Simulation summary

Li2 Se1 in No. 225 was studied in LDA, where its ΔH_f equals -1.3 eV atom⁻¹. Experimentally, it has a formation enthalpy of -96 kcal/mol (298 K).
Within PBE, Mo3 Re1 S4 Se4 in No. 156 (remark: doubtful: it includes the strain energy of another functional's geometry) is found to have a ΔH_f of -0.6 eV atom⁻¹.
Br2 N2 Sr2 Ti1 in No. 139 was studied in PBE, where its ΔH_f equals -1.6 eV atom⁻¹.
Sr2FeMoO6 in Fm-3m was studied in PBEsol, where its ΔH_f equals -2.4 eV atom⁻¹.
C1 O8 Sn3 in No. 160 was studied in SevenNet-l3i5+D3(BJ) (machine-learned potential), where its ΔH_f equals -0.9 eV atom⁻¹.
O4 Si1 Ti1 in No. 65 was studied in PBEsol, where its ΔH_f equals -2.9 eV atom⁻¹.
Ni4GeSi in P-6m2 was studied in r2SCAN+rVV10, where its ΔH_f equals -0.4 eV atom⁻¹.
C1 Si3 in No. 8 was studied in PBEsol, where its ΔH_f equals 0.3 eV atom⁻¹.
SnPbI4 in P2/m was studied in r2SCAN (remark: doubtful: it includes the strain energy of another functional's geometry), where its ΔH_f equals -0.8 eV atom⁻¹.
Within LDA, S6 Ti2 Zr1 in No. 164 is found to have a ΔH_f of -1.6 eV atom⁻¹.
Within PBE+D3(BJ), Mo3 Re1 Se8 in No. 25 is found to have a ΔH_f of -0.5 eV atom⁻¹.
ordered InP0.25As0.75 in No. 121 was studied in revTPSS (remark: doubtful: it includes the strain energy of another functional's geometry), where its ΔH_f equals -0.2 eV atom⁻¹.
Al2 In4 N1 Sb5 in No. 156 was studied in PBEsol, where its ΔH_f equals 0.1 eV atom⁻¹.
HfV3O8 in Pm was studied in r2SCAN, where its ΔH_f equals -2.8 eV atom⁻¹.
Within PET-MAD-S 1.6 (machine-learned potential), Sn2GeSi in Pmm2 is found to have a ΔH_f of 0.1 eV atom⁻¹.
Within LDA, O3-NaTiO2 (remark: doubtful: it includes the strain energy of another functional's geometry) is found to have a ΔH_f of -2.8 eV atom⁻¹.